Sn(SO₄)I₂ [P4/nmm] was studied in r2SCAN+rVV10, where its theoretical density equals 3.80 g/cm³ and its cohesive energy of the solid equals 3.74 eV/atom.

Within DFT (r2SCAN), LiAgSe [F4̄3m] is found to have a theoretical density of 5.33 g/cm³, an energy relative to competing phases of 26 meV atom⁻¹ and a cohesive energy of the solid of 3.08 eV/atom.